DFT results

DD-RSH-CAM run on 3C-SiC, Cd at the Si position (Cd_Si) finished: shortest Cd–C separation, defect charge -2 = 2.15 Å, off-center displacement of Cd (charge state -2) = 0.00 Å
HSE06 run on diamond (C), substitutional Cd (Cd_C) finished: shortest Cd–C separation, defect charge -2 = 1.90 Å, off-center displacement of Cd (charge state -2) = 0.01 Å